According to optPBE-vdW, Y2PdAg (P4/mmm) (-2% biaxial strain in the (110) plane) (remark: without LO-TO splitting) has a highest phonon wavenumber at q = 0 (without LO–TO splitting) of 174 cm-1.
At the MACE-MPA-0 (machine-learned potential) level, Fe2CoMn2Ni (P4mm) (in the unit cell of Fe2CoPt2Ni) (remark: without LO-TO splitting) shows a highest phonon wavenumber at q = 0 (without LO–TO splitting) of 185 cm-1.
At the MACE-MPA-0 (machine-learned potential) level, BaPtGe3 (I4mm) (remark: without LO-TO splitting) shows a highest phonon wavenumber at q = 0 (without LO–TO splitting) of 184 cm-1.
At the r2SCAN level, RbKSe6At2 (R3) (remark: without LO-TO splitting) shows a highest phonon wavenumber at q = 0 (without LO–TO splitting) of 267 cm-1.
At the PBEsol level, Rb2CdO2 (I4/mmm) (remark: without LO-TO splitting) shows a highest phonon wavenumber at q = 0 (without LO–TO splitting) of 630 cm-1.
According to SevenNet-0 (machine-learned potential), RbAuICl (R3m) (remark: without LO-TO splitting) has a highest phonon wavenumber at q = 0 (without LO–TO splitting) of 299 cm-1.
According to HSE06, Ba3La (Pmm2) (remark: without LO-TO splitting) has a highest phonon wavenumber at q = 0 (without LO–TO splitting) of 85 cm-1.
At the Stillinger-Weber (force field) level, Zn2Hg4Se3S3 (P1) (remark: without LO-TO splitting) shows a highest phonon wavenumber at q = 0 (without LO–TO splitting) of 431 cm-1.